Calculated properties

When monoclinic MgTi5N6 (C2/m, #12) is calculated with DFT-HSE06 (remark: doubtful: it includes the strain energy of another functional's geometry), the heat of formation is -1.7 eV atom⁻¹.